Q: What does PBEsol on HSE06 geometries give for Li on Al's site next to S on N's site in wurtzite AlN (P63mc) (charge +2, spin 3/2, about C3v symmetry, nucleus: N with 4 Al at 1.87 to 1.90 Å, 2.91 Å from the atom with the most spin, mean of 6 alike) (remark: the ground state is unsure)?
A: The ¹⁴N Fermi contact hyperfine constant is 0.47 MHz, the nitrogen-14 anisotropic hyperfine parameter (A∥ − a)/2 is 0.94 MHz, the CQ(¹⁴N) is 0.19 MHz and the local spin population from Voronoi analysis is 0.052 electrons.